{"compound": "PbCdSe2", "space_group": "P63mc", "system": "(10-10) surface, 3.7 Å film", "method": "HSE06@PBE", "calculated band gap [eV]": 1.88}
{"compound": "Cd3Se2Te", "space_group": "Imm2", "system": "(010)-oriented surface, 19.8 Å slab", "method": "HSE", "average nearest-neighbour interatomic distance [Å]": 2.663, "geometric slab thickness excluding atomic radii [Å]": 18.14, "shortest interatomic distance d_min [Å]": 2.598}